First-principles data

r²SCAN with HSE06 band edges run on xenotime yttrium phosphate, Mg-for-Y substitution (remark: further charges may be stable) finished: emission FWHM at 300 K for electron capture in charge state 0 = 0.80 eV
r²SCAN+rVV10 with HSE06 band edges run on Ga2TeSe4 (space group No. 87), interstitial H, at the allowed chemical potentials that minimize its formation energy finished: ΔHf (EF = E_VBM + Eg/2) = 1.46 eV
r²SCAN+rVV10 run on silver manganese telluride AgMnTe4 (space group No. 12) finished: μ_Mn = 3.90 μB
DFT-r2SCAN run on scandium copper silicide ScCu2Si2 (space group No. 139), (101) slab, terminated by Cu over Si finished: WF = 4.84 eV
DFT-r2SCAN run on Sc3AgAl3Si2 (space group P-62m), (11-20) surface, ending in 2 Sc over Al finished: WF = 3.47 eV
r²SCAN+rVV10 run on ordered SnTe0.5Se0.5 (space group No. 160) finished: exfoliation energy per unit area = 28.0 meV/Å², energy of exfoliation = 107 meV per atom, exfoliation energy of the unrelaxed monolayer = 35.4 meV/Å², exfoliation energy from a more stable stacking = 37.7 meV/Å²
r²SCAN+rVV10 run on Bi3SbGeTe7 (space group No. 164), random mixed crystal finished: average Bi–Te nearest-neighbor distance = 3.15 Å, average Sb–Te nearest-neighbor distance = 3.10 Å
DFT-r2SCAN run on ordered In0.25Al0.75N (space group No. 8), (10-1) slab, terminated by InAlN2 over N, from the bulk band edges finished: VBM depth below vacuum = 5.03 eV
DFT-r2SCAN run on Ti2InC MAX phase, neutral Ti monovacancy, Ti-rich growth conditions finished: formation energy without structural relaxation = 5.42 eV, total magnetic moment change ΔM = 0.0 μB
r²SCAN with HSE06 band edges run on YSc3Se6 (space group P21/m), Y on Sc's site, site 2e at 0.71 0.25 0.98, in the growth that favours it most finished: ΔHf (EF = E_VBM + Eg/2) = 0.01 eV
DFT-HSE06 run on beta-silicon nitride, Ge-for-Si substitution paired with an O-for-N substitution (remark: the host may rearrange around O_N(-1)) finished: pairing energy for Ge(Si)[0] + O(N)[-1] ⇌ (Ge(Si)–O(N))[-1] (positive means attraction) = 2.01 eV
r²SCAN with HSE06 band edges run on bismuth vanadium oxide Bi4V2O11 (space group No. 2), Si-for-vanadium substitution (remark: further charges may be stable) finished: no. of unpaired electrons for defect charge 0 = 1, no. of unpaired electrons for defect charge -1 = 0.00
r²SCAN with HSE06 band edges run on Na2Ge3P3 (space group No. 12), C-for-P substitution, Wyckoff position 4i (0.37, 0, 0.44), at the chemical potential limit that most favours the defect (remark: further charges may be stable) finished: ΔHf (EF = E_VBM + Eg/2) = 2.06 eV
RPA+ on HSE06's orbitals run on zircon-type hafnium silicate, P diffusing interstitially, +5 charge state (remark: r2SCAN's barrier changed by -0.31 eV from the smaller supercell to the larger, so it may not be converged in the cell's size; In r2SCAN a form with the displaced host atom further from the guest, or the host further rearranged, lies up to 0.6 eV below the lowest compact form; r2SCAN's value in the smaller cell, where this and the later corrections are taken, differs from the larger cell's by 0.31 eV; this method missed its lab check) finished: energy barrier to migration along [0 0 1] = 1.47 eV
DFT-HSE06 run on wurtzite zinc oxide (space group No. 186), Na-for-Zn substitution paired with an O monovacancy (remark: shallow levels aren't counted) finished: maximum stable charge = 1 e, minimum stable defect charge q = -1 e
DFT-r2SCAN run on Cu2ZrIn0.5Al0.5 (space group No. 225), random mixed crystal finished: mixing energy per atom (ΔE_mix) = 1.5 meV per atom, mixing enthalpy interaction parameter = 0.024 eV per shared site, ρ_calc = 7.69 g cm⁻³, V/V_Vegard − 1 = 0.1 %